Simulation summary

β-Si3N4(0001) with 6.0 NH2 and 6.0 NH per nm², band of the wag of NH2 bonded to Hf and Si (mixed with the twist of NH2 bonded to Hf and Si; the highest in wavenumber of 3 such; one mode per cell) at the reacting site after the step N-H* + HfCl4 → N-HfCl3* + HCl, 1.5 nm² cell by r2SCAN+rVV10 (remark: the product may have lower forms) -> fraction of the band's vibrational character from the assigned motion 65 %
α-cristobalite SiO<sub>2</sub>(101) slab bearing 4.9 single silanols (≡Si-OH) per square nanometer of surface, band of the bend of OH bonded to Hf (mixed with the torsion of OH bonded to Si; one mode per cell) at the reacting site after the step Hf-O-H* + AlMe3 → Hf-O-AlMe2* + CH4 (earlier: HfCl4 binds at O-H and loses Cl as HCl, then H2O replaces the grafted group's Cl with OH, releasing HCl (three times)), A<sub>cell</sub> = 1.6 nm² by r2SCAN+rVV10 (remark: the product may have lower forms; less sure, as it couples to atoms that were held) -> fraction of the band's vibrational character from the assigned motion 61 %